Computed values

At the r²SCAN on r²SCAN+rVV10 geometries level, a surface O atom (bonded to H and 2 La, and to Al of the adsorbate; donating an H bond to O; 0.1 Å above the adsorbate-free surface's top heavy atom) beside the adsorbed product of the step O-AlMe(OiPr)* + H2O → O-Al(OH)(OiPr)* + CH4 (earlier: AlMe2(OiPr) monomer binds at O-H and loses Me as CH4) on hydroxyl-terminated hexagonal La$_2$O$_3$(0001) with a surface OH density of 10.0 nm⁻² (0.83 nm⁻² coverage) (remark: one of several forms of this termination; the surface is metastable, as it has a lower form; the product may have lower forms; a little less sure, as it converged slowly) shows a Bader charge of O with the core hole (hole charge included) of -0.95 e.
According to r²SCAN+rVV10 on rescaled rev-vdW-DF2 geometries, Zn substituting for one Zr atom at a depth of 1.1 Å in Si-terminated ZrSi$_2$(021) (axis convention c < a < b, Zn does not stay on the substitutional site) (remark: the same calculation in rev-vdW-DF2 missed its lab check on pure metals) has a Zn-for-Zr substitution energy vs. solid zinc and zirconium of 3.18 eV and an E$_{segr}$ from a like site at 4.6 Å depth to this site (negative if exothermic) of -1.08 eV.
At the r²SCAN+rVV10 level, Ba-doped tetragonal (P42/nmc) ZrO$_2$ with Ba on 6.25% of cation sites and compensating vacancies on 3.12% of O sites (polar-phase (001) in-plane lattice, ε$_∥$ = 0%, this phase in its lowest-energy epitaxial orientation, single quasirandom Zr$_{30}$Ba$_2$O$_{62}$ supercell) (remark: the tetragonal cell is distorted, and is tetragonal only on average) shows a mean atomic charge of Zr from Bader analysis of 2.69 e.
According to PBEsol, Pd interstitial migration in m-ZrO$_2$ (path: the lowest for long-range travel within one plane, charge +2) (remark: not checked against measurements) has a lowest principal value of the elastic dipole difference, saddle point minus orientation-averaged ground state (positive = expansive) of -3.8 eV, a ΔP$_2$ (ΔP$_1$ ≤ ΔP$_2$ ≤ ΔP$_3$), principal values of the saddle-point elastic dipole minus the orientation-averaged ground-state dipole, positive = expansive of 11.3 eV and a highest principal value of the activation elastic dipole tensor (saddle point minus orientation-averaged ground state, positive for expansion) of 28.8 eV.